Crystal  Symmetry  Theory  Remark  net magnetization [μB/atom]
Rh2InBi2  P-3m1, no. 164  DFT-PBEsol  -  0.00
TiSi2(BH4)4F8  F-43m, no. 216  r2SCAN+rVV10  -  0.00
Y5Ru4Te5  P4/n, no. 85  r2SCAN+rVV10  -  0.00
Ag16Cd7MoSi8Te8Se24  Cm, no. 8  r2SCAN+rVV10  -  0.00
ZrAl12  R-3  DFT-r2SCAN  -  0.00
NbRuSi2  Pnma, no. 62  DFT-r2SCAN  the magnetic order is undecided  0.00
Be3ScN3  P-31m  DFT-r2SCAN  -  0.00
CaPd9Hg2  R-3m, no. 166  DFT-r2SCAN  -  0.00
Ba2Pt9Si5Sb  C2, no. 5  DFT-PBEsol  -  0.00
MgNiSiO4  Imma, no. 74  r2SCAN+U  -  0.00
NaSrAg  Cmcm, no. 63  DFT-r2SCAN  -  0.00
Ni8IrAl8Si2  R3m, no. 160  DFT-r2SCAN  -  0.00
Nb2Ni3Si  P21/m, no. 11  DFT-r2SCAN  -  0.00
Mn3CoN  Pm-3m  DFT-r2SCAN  -  2.46
MgScZrN3  C2/m, no. 12  DFT-r2SCAN  -  0.00
Hf2Ga  P63/mmc, no. 194  DFT-r2SCAN  -  0.00